Calculated properties

1. Sr5Pd2Ag (Fmmm), neutral N interstitial, 32-atom cell, from the pure elements: r²SCAN+D3(BJ)-ATM defect formation energy -0.98 eV
2. ZnGeN2 (zinc germanium nitride) (R3m, #160), V(N)[0] (next to 3 Ge and 1 Zn), 28-atom cell, from the pure elements: r²SCAN defect formation energy 2.91 eV
3. TiWCo8Al2 (P3m1, #156), V(Co)[0] (site 1 of 4), 36-atom cell, from the pure elements: SevenNet-l3i5 (machine-learned potential) defect formation energy 0.81 eV
4. Nb2In (I4/mmm, #139), In(Nb)[0], 27-atom cell, Nb-rich: PET-OMAD-S (machine-learned potential) defect formation energy 0.25 eV
5. Fe3Co (I4/mmm, #139), V(Fe)[0] (site 2 of 3), 32-atom cell, Fe-rich: r²SCAN defect formation energy 2.50 eV
6. Hf2ZrN4 (Cmcm), neutral N vacancy (next to 3 Hf and 2 Zr), 42-atom cell, from the pure elements: SCAN+rVV10 (remark: doubtful: it includes the strain energy of another functional's geometry) defect formation energy 3.38 eV
7. Ca3Sb2S4Te2 (C2/m, #12), Te(Ca)[0] (site 2 of 2), 33-atom cell, from the pure elements: HSE06+D3(BJ) (remark: doubtful: it includes the strain energy of another functional's geometry) defect formation energy 5.89 eV
8. Cd5HgS4Te2 (P1, #1), Hg(Te)[0] (next to 3 Cd and 1 Hg), 24-atom cell, from the pure elements: optB88-vdW (remark: doubtful: it includes the strain energy of another functional's geometry) defect formation energy 1.53 eV
9. NbIrCo2 (P4/mmm), neutral Co vacancy, 32-atom cell, from the pure elements: SevenNet-0 (machine-learned potential) defect formation energy 1.19 eV
10. Ba5Sb3 (P63/mcm), neutral Ba vacancy (14-fold site), 32-atom cell, Sb-rich: vdW-DF2 (remark: doubtful: it includes the strain energy of another functional's geometry) defect formation energy -1.09 eV
11. Y2Sc3In3N8 (Cmm2, #35), V(Sc)[0] (site 1 of 2), 32-atom cell, from the pure elements: GAM (remark: doubtful: it includes the strain energy of another functional's geometry) defect formation energy 6.85 eV
12. LaAgCuGe2 (I-4m2), neutral Ag-on-Cu antisite, 25-atom cell, from the pure elements: r²SCAN+SOC (remark: doubtful: it includes the strain energy of another functional's geometry) defect formation energy 0.06 eV
13. In2GaN3 (C2221, #20), V(N)[0] (next to 2 Ga and 2 In), 24-atom cell, from the pure elements: HSE06 (remark: doubtful: it includes the strain energy of another functional's geometry) defect formation energy 2.25 eV
14. HfPdNiAl (P-6m2), neutral Ni-on-Hf antisite (14-fold site), 32-atom cell, from the pure elements: HSE06 (remark: doubtful: it includes the strain energy of another functional's geometry) defect formation energy 2.91 eV
15. Ta3MoS7Se (R3m, #160), Se(Ta)[0] (site 3 of 3), 36-atom cell, from the pure elements: LDA (remark: doubtful: it includes the strain energy of another functional's geometry) defect formation energy 4.57 eV
16. SrPtAuIn (R3m, #160), V(Sr)[0], 32-atom cell, from the pure elements: GGA-PBEsol defect formation energy 3.56 eV
17. TaNb2W2Mo (Amm2, #38), V(Nb)[0] (14-fold site), 24-atom cell, from the pure elements: HSE06 (remark: doubtful: it includes the strain energy of another functional's geometry) defect formation energy 3.85 eV
18. Ti4GaGe7 (C2), neutral Ge vacancy (site 2 of 5), 48-atom cell, from the pure elements: r²SCAN defect formation energy 0.91 eV
19. Nb2W2S5Se3 (Cm), neutral Se vacancy (site 3 of 3), 24-atom cell, from the pure elements: r²SCAN+rVV10 defect formation energy 3.50 eV
20. CaPd4Al6 (P-6m2, #187), Pd(i)[0], 33-atom cell, from the pure elements: GGA-PBEsol defect formation energy 0.30 eV
21. Na2NbVS4 (P-6m2, #187), S(Na)[0], 32-atom cell, from the pure elements: PET-OMat-S (machine-learned potential) defect formation energy 1.88 eV
22. W2RuCuAl4 (Pmm2, #25), Cu(Al)[0] (next to 8 Al and 4 W), 32-atom cell, from the pure elements: WC (remark: doubtful: it includes the strain energy of another functional's geometry) defect formation energy 1.11 eV
23. Ba2Pd6SiP (R-3m, #166), V(Pd)[0], 30-atom cell, from the pure elements: r²SCAN defect formation energy 1.08 eV
24. IrCo5Al2 (Amm2, #38), V(Ir)[0], 32-atom cell, from the pure elements: MACE-MPA-0 (machine-learned potential) (remark: doubtful: the cells may differ in a second way, such as a distortion that only some of them made, so their differences needn't come from the stated change) defect formation energy 1.93 eV
25. NbPd5Al (P4/mmm, #123), Al(i)[0], 28-atom cell, from the pure elements: optB88-vdW (remark: doubtful: it includes the strain energy of another functional's geometry) defect formation energy 0.10 eV
26. TaNbW14 (Cmmm), neutral Ta-on-W antisite (site 4 of 6), 32-atom cell, from the pure elements: r²SCAN defect formation energy -0.35 eV
27. Zr4NiS8 (C2/m), neutral C interstitial, 26-atom cell, from the pure elements: HSE06 (remark: doubtful: it includes the strain energy of another functional's geometry) defect formation energy 5.59 eV
28. Zr3HfO8 (Pmm2, #25), V(O)[0] (site 2 of 6), 24-atom cell, from the pure elements: MACE-MPA-0+D3(BJ) (machine-learned potential) defect formation energy 5.88 eV
29. LiAlSi2O6 (C222), neutral O vacancy (3-fold site), 40-atom cell, from the pure elements: optB88-vdW (remark: doubtful: it includes the strain energy of another functional's geometry) defect formation energy 5.93 eV
30. SrMgAl3 (I-4m2, #119), Al(i)[0], 45-atom cell, from the pure elements: HSE06 (remark: doubtful: it includes the strain energy of another functional's geometry) defect formation energy 2.10 eV
31. PdNiAuIn (Pmmm), neutral Au vacancy, 32-atom cell, from the pure elements: GGA-PBEsol defect formation energy 1.55 eV
32. Sc2HfIr2 (P-3m1, #164), Hf(Ir)[0], 45-atom cell, from the pure elements: N12 (remark: doubtful: it includes the strain energy of another functional's geometry) defect formation energy 3.91 eV